Calculated properties

| compound | space group | case | method | remark | result |
|---|---|---|---|---|---|
| AgLaSeTe | P2$_{1}$/c, #14 | Co substituting for Ag, x_Co = 12.5% | HSE06 | - | lattice parameter along the a axis 6.832 Å; b 7.995 Å; c 7.862 Å; average bond length at the dopant site (5 nearest neighbors) 2.699 Å; atomic volume change ΔΩ/Ω$_{0}$ -0.684 % |
| RbCu2VS4 | Ama2 | P substituting for S (next to 2 Cu and 1 V), 1 in 16 | LDA | doubtful | total spin moment m$_{s}$ of the cell 0.000 μ_B; largest local magnetic moment (spin contribution) 0.000 μ_B |
| ZnCuRhHf | F$\bar{4}$3m, #216 | Ti substituting for Hf, site fraction 1/8 | PET-MAD-S 1.6 (machine-learned potential) | - | substitution energy 0.0 eV |
| HfMg$_{14}$Ca | P4/mmm, #123 | - | mTASK | - | density of electronic states g(E) within roughly 0.4 eV on either side of the Fermi level 0.445 states/eV per atom |